We ran PBE on the Heusler TiCo2Sn(110) surface (8.5 Å thick layer) and found that its work function is 3.97 eV.